First-principles data

Within DFT-r2SCAN, the manganese indium nitride Mn7InN2 (P4/mmm) is found to have a G-modulus of 70.7 GPa, a Young modulus of 174 GPa, a ν of 0.23, a ρ_calc of 6.72 g/cm³, a bulk modulus of 108 GPa and a universal anisotropy index A^U of 0.03.
Within r2SCAN+U, the magnesium manganese oxide Mg8Mn3O11 (R-3m) is found to have a G-modulus of 110 GPa, a Young modulus of 270 GPa, a ν of 0.23, a ρ_calc of 4.14 g/cm³, a bulk modulus of 164 GPa and a universal anisotropy index A^U of 0.17.